Simulation summary

gaseous Ge(allyl)2, name: bis(allyl)germanium / binary-encounter-Bethe (BEB) theory on Hartree-Fock orbitals with an ωB97M-V threshold (remark: not checked against measurements) / peak total electron-impact ionisation cross-section: 18.7 Å² / position of the maximum in the electron ionisation cross-section: 68 eV
gaseous Mg(OMe)2, name: dimethoxomagnesium / binary-encounter-Bethe (BEB) theory on Hartree-Fock orbitals with an ωB97M-V threshold (remark: not checked against measurements) / peak total electron-impact ionisation cross-section: 11.8 Å² / position of the maximum in the electron ionisation cross-section: 78 eV